detailed balance with unit sticking on optB88-vdW//rev-vdW-DF2 predicts that Si3H8(ads) on CoSi2(111) with Si termination (remark: the same calculation in rev-vdW-DF2 missed its lab check on binding energies; an adsorbed state has a lower form, perhaps behind a barrier) has a log10 of the rate constant for desorption in s⁻¹ at 200 °C of 10.4, a log10 of the rate constant for desorption in s⁻¹ at 300 °C of 11.4 and a log10 of the rate constant for desorption in s⁻¹ at 400 °C of 12.1. detailed balance with unit sticking on rev-vdW-DF2 predicts that the Si-terminated MoSi2(10-11) slab (hexagonal bulk structure) with SiHI3 adsorbed (remark: this method missed its lab check on binding energies) has a log10 of the rate constant for desorption in s⁻¹ at 200 °C of 10.5, a log10 of the rate constant for desorption in s⁻¹ at 300 °C of 11.6 and a log10 of the rate constant for desorption in s⁻¹ at 400 °C of 12.4. detailed balance with unit sticking on optB88-vdW//rev-vdW-DF2 gives WOCl2 on W(110) (remark: the same calculation in rev-vdW-DF2 missed its lab check on binding energies; some starts fell apart, so it may be short-lived) a log10 of the rate constant for desorption in s⁻¹ at 200 °C of -35.0, a log10 of the rate constant for desorption in s⁻¹ at 300 °C of -25.7 and a log10 of the rate constant for desorption in s⁻¹ at 400 °C of -19.2. detailed balance with unit sticking on r2SCAN+rVV10//rev-vdW-DF2 gives chd adsorbed on Ru(10-15) (chd: 1,3-cyclohexadiene) (remark: the same calculation in rev-vdW-DF2 missed its lab check on binding energies) a log10 of the rate constant for desorption in s⁻¹ at 200 °C of -18.6, a log10 of the rate constant for desorption in s⁻¹ at 300 °C of -12.3 and a log10 of the rate constant for desorption in s⁻¹ at 400 °C of -7.9. detailed balance with unit sticking on rev-vdW-DF2 predicts that AlH2Cl(ads) on RhAl(110) with Al/Rh termination (remark: this method missed its lab check on binding energies) has a log10 of the rate constant for desorption in s⁻¹ at 200 °C of -16.9, a log10 of the rate constant for desorption in s⁻¹ at 300 °C of -11.2 and a log10 of the rate constant for desorption in s⁻¹ at 400 °C of -7.2. detailed balance with unit sticking on r2SCAN+rVV10//rev-vdW-DF2 gives CoH(PF3)4 adsorbed on Co(0001) (remark: the same calculation in rev-vdW-DF2 missed its lab check on binding energies) a log10 of the rate constant for desorption in s⁻¹ at 200 °C of 10.1, a log10 of the rate constant for desorption in s⁻¹ at 300 °C of 11.3 and a log10 of the rate constant for desorption in s⁻¹ at 400 °C of 12.1. detailed balance with unit sticking on r2SCAN+rVV10//rev-vdW-DF2 gives the cyclo-CH2CH2CH2CHCH adsorption structure on Ni(111) (remark: the same calculation in rev-vdW-DF2 missed its lab check on binding energies) a log10 of the rate constant for desorption in s⁻¹ at 200 °C of 3.2, a log10 of the rate constant for desorption in s⁻¹ at 300 °C of 5.7 and a log10 of the rate constant for desorption in s⁻¹ at 400 °C of 7.4. detailed balance with unit sticking on optB88-vdW//rev-vdW-DF2 predicts that the cyclo-CH2CH2CH2CH2CH2CH2 adsorption structure on Ir(211) (remark: the same calculation in rev-vdW-DF2 missed its lab check on binding energies) has a log10 of the rate constant for desorption in s⁻¹ at 200 °C of 5.6, a log10 of the rate constant for desorption in s⁻¹ at 300 °C of 7.3 and a log10 of the rate constant for desorption in s⁻¹ at 400 °C of 8.4. detailed balance with unit sticking on optB88-vdW//rev-vdW-DF2 predicts that AlHBr2(ads) on Al3Sc(111) with Al/Sc termination (remark: the same calculation in rev-vdW-DF2 missed its lab check on binding energies; some starts fell apart, so it may be short-lived) has a log10 of the rate constant for desorption in s⁻¹ at 200 °C of -3.4, a log10 of the rate constant for desorption in s⁻¹ at 300 °C of 0.0 and a log10 of the rate constant for desorption in s⁻¹ at 400 °C of 2.4. detailed balance with unit sticking on rev-vdW-DF2 predicts that H2 on Rh(211) (remark: this method missed its lab check on binding energies) has a log10 of the rate constant for desorption in s⁻¹ at 200 °C of 8.3, a log10 of the rate constant for desorption in s⁻¹ at 300 °C of 9.3 and a log10 of the rate constant for desorption in s⁻¹ at 400 °C of 10.0. detailed balance with unit sticking on optB88-vdW//rev-vdW-DF2 predicts that BI3 adsorbed on Mo(321) (remark: the same calculation in rev-vdW-DF2 missed its lab check on binding energies; an adsorbate has partly split; some starts fell apart, so it may be short-lived) has a log10 of the rate constant for desorption in s⁻¹ at 200 °C of -7.9, a log10 of the rate constant for desorption in s⁻¹ at 300 °C of -3.8 and a log10 of the rate constant for desorption in s⁻¹ at 400 °C of -1.0. detailed balance with unit sticking on optB88-vdW//rev-vdW-DF2 gives AlBrCl2 adsorbed on Al-terminated Al3Ti(110) (remark: the same calculation in rev-vdW-DF2 missed its lab check on binding energies) a log10 of the rate constant for desorption in s⁻¹ at 200 °C of -4.5, a log10 of the rate constant for desorption in s⁻¹ at 300 °C of -0.8 and a log10 of the rate constant for desorption in s⁻¹ at 400 °C of 1.8. detailed balance with unit sticking on rev-vdW-DF2 predicts that SiClI3(ads) on NiSi2(111) with Si termination (remark: this method missed its lab check on binding energies) has a log10 of the rate constant for desorption in s⁻¹ at 200 °C of 10.6, a log10 of the rate constant for desorption in s⁻¹ at 300 °C of 11.7 and a log10 of the rate constant for desorption in s⁻¹ at 400 °C of 12.4. detailed balance with unit sticking on optB88-vdW//rev-vdW-DF2 predicts that adsorbed CH3CH(CH3)CH3 on the Al-terminated γ-TiAl(110) surface (remark: the same calculation in rev-vdW-DF2 missed its lab check on binding energies) has a log10 of the rate constant for desorption in s⁻¹ at 200 °C of 11.2, a log10 of the rate constant for desorption in s⁻¹ at 300 °C of 11.8 and a log10 of the rate constant for desorption in s⁻¹ at 400 °C of 12.1. detailed balance with unit sticking on r2SCAN+rVV10//rev-vdW-DF2 predicts that CH3NH2/β-Mo2N(001) (mixed Mo/N termination) (remark: the same calculation in rev-vdW-DF2 missed its lab check on binding energies) has a log10 of the rate constant for desorption in s⁻¹ at 200 °C of 1.0, a log10 of the rate constant for desorption in s⁻¹ at 300 °C of 3.7 and a log10 of the rate constant for desorption in s⁻¹ at 400 °C of 5.6. detailed balance with unit sticking on RPBE//rev-vdW-DF2 predicts that AlH2(dmap) adsorbed on Al/Ni-terminated NiAl(110) (dmap: 1-dimethylamino-2-propoxide) (remark: the same calculation in rev-vdW-DF2 missed its lab check on binding energies) has a log10 of the rate constant for desorption in s⁻¹ at 200 °C of 9.2, a log10 of the rate constant for desorption in s⁻¹ at 300 °C of 10.7 and a log10 of the rate constant for desorption in s⁻¹ at 400 °C of 11.8.